Compound, Space group, Theory, Remark, Mixing enthalpy with respect to P4/mmm RhCo2Al3 and P4/mmm AgCo2Al3 [meV/atom]
tetragonal Al6Co4RhAg, I4/mmm, AM05, doubtful: it includes the strain energy of another functional's geometry, 22.57